Computed values

According to r2SCAN+rVV10, Sn-alloyed polar Pca2₁ HfO2 with Sn on 6.25% of cation sites (Hf30Sn2O64 SQS (one configuration), (001) film strained biaxially by +2%, collective polarization reversal with role reversal of polar and spacer layers) (remark: not checked against measurements) has an energy of the switched state referenced to the as-built state, dopants staying on the same sites of 0.0 meV per formula unit and a spontaneous polarization Ps (half the switched charge along c) of 43.1 μC/cm².

According to r2SCAN+rVV10, Pca2₁ HfO2 with Al on 3.12% and P on 3.12% of the cation sites (σ = 0, one Hf30AlPO64 SQS supercell, coherent polarization reversal with polar/spacer layer exchange) (remark: not checked against measurements; a more distorted form of the stress-free polar phase is lower) has an energy of the switched state referenced to the as-built state, dopants staying on the same sites of -13.6 meV per formula unit and a spontaneous polarization Ps (half the switched charge along c) of 44.5 μC/cm².

According to PBEsol, ferroelectric orthorhombic ZrO2 (space group Pca21) with 1.56% of the anion sites occupied by N and 1.56% by Cl (unclamped Zr32O62NCl supercell, homogeneous polarization inversion that interconverts the polar and nonpolar layers) (remark: not checked against measurements) has an energy of the switched state referenced to the as-built state, dopants staying on the same sites of 36.5 meV per formula unit and a spontaneous polarization Ps (half the switched charge along c) of 49.8 μC/cm².

At the PBEsol level, polar orthorhombic ZrO2 (space group Pca2_1) with 3.12% of the cations replaced by La and 1.56% of the anions replaced by Cl (σ = 0, one Zr31LaO63Cl SQS supercell, coherent polarization reversal with polar/spacer layer exchange) (remark: not checked against measurements) shows an energy of the switched state referenced to the as-built state, dopants staying on the same sites of 28.6 meV per formula unit and a spontaneous polarization Ps (half the switched charge along c) of 49.3 μC/cm².

According to LDA, polar orthorhombic (Pca21) HfO2 with Gd on 6.25% of the cation sites and compensating vacancies on 1.56% of the O sites ((001) film at +3% biaxial strain, one quasi-random Hf30Gd2O63 cell, uniform polarization reversal through the tetragonal structure) (remark: not checked against measurements) has an energy of the switched state referenced to the as-built state, dopants staying on the same sites of 18.0 meV per formula unit and a spontaneous polarization Ps (half the switched charge along c) of 42.4 μC/cm².

According to r2SCAN, polar orthorhombic (Pca21) HfO2 with Y on 3.12% of the cation sites and V on 3.12% of the cation sites (stress-free, one quasi-random Hf30YVO64 cell, uniform polarization reversal with the polar and spacer layers swapping roles) (remark: not checked against measurements) has an energy of the switched state referenced to the as-built state, dopants staying on the same sites of -0.4 meV per formula unit and a spontaneous polarization Ps (half the switched charge along c) of 47.2 μC/cm².